Simulation summary

Q: What does r²SCAN ΔSCF on r²SCAN+rVV10 geometries give for a surface Si atom (bonded to O and 2 Si, and to O of the adsorbate; 1.5 Å below the adsorbate-free surface's top heavy atom) beside reacted COS (inserted into a surface Si-Si bond) on OH/H-terminated Si(100)-(2×1) (one of each per dimer, all OH on the same side of the dimer row) (adsorbed at a surface density of 0.85 × 10¹⁴ per cm²) (remark: its lab check passed, but had no case like this; the surface is metastable, as it has a lower form; other products may be lower)?
A: The core-level Si 2p3/2 binding energy (from the vacuum level of the adsorbate-free surface, calibrated to one measured line) is 105.42 eV, the core-level Si 2p3/2 binding-energy shift (relative to the substrate's own line) is 1.85 eV, the initial-state part of the Si 2p3/2 shift (relative to the substrate's own line) is 1.13 eV and the final-state (screening) part of the Si 2p3/2 shift (relative to the substrate's own line) is 0.72 eV.

Q: What does r²SCAN ΔSCF on r²SCAN+rVV10 geometries give for a surface Si atom (bonded to 3 Ge, and to Si of the adsorbate; level with the adsorbate-free surface's top heavy atom) beside the adsorbed product of the step Si-H* + SiH2(NEt2)2 → Si-SiH2(NEt2)* + HNEt2 on H/Si₀.₅Ge₀.₅(100)-(2×1) with two H per dimer, one on each atom (adsorbed at a surface density of 0.82 × 10¹⁴ per cm²) (remark: its lab check passed, but had no case like this; one random arrangement of the alloy; the product may have lower forms)?
A: The core-level Si 2p3/2 binding energy (from the vacuum level of the adsorbate-free surface, calibrated to one measured line) is 103.81 eV, the core-level Si 2p3/2 binding-energy shift (relative to the substrate's own line) is -0.14 eV, the initial-state part of the Si 2p3/2 shift (relative to the substrate's own line) is -0.20 eV and the final-state (screening) part of the Si 2p3/2 shift (relative to the substrate's own line) is 0.06 eV.